First-principles data

RPBE predicts that indium interfacial diffusion at the coincidence-lattice interface of Rh(111) against O-terminated SiO2 α-quartz (0001) (matched at 13:4 surface cells, rotated by 13.9°, SiO2 strained by -1.5% and -1.5%) (remark: the same calculation in r2SCAN missed its lab check; an idealized interface) has an energy of the substitutional In above the most stable state of In there of 0.37 eV and an energy of the pair of substitutional In and a vacancy on Rh sites above the most stable state of In there of 0.00 eV.
r²SCAN gives In diffusion along the symmetric tilt grain boundary of hcp Ru with boundary plane (10-11) and tilt axis [1-210] (remark: this method missed its lab check) an energy of the substitutional In above the most stable state of In there of 0.00 eV and an energy of the pair of substitutional In and a vacancy on Ru sites above the most stable state of In there of 1.27 eV.
RPBE predicts that interfacial diffusion of In at the Cu(111)/TaN(0001) coincidence interface with N-terminated WC-type TaN (matched at 4:3 surface cells, rotated by 30°, TaN strained by -0.6% and -0.6%) (remark: the same calculation in r2SCAN missed its lab check; an idealized interface) has an energy of the substitutional In above the most stable state of In there of 0.04 eV and an energy of the pair of substitutional In and a vacancy on Cu sites above the most stable state of In there of 0.00 eV.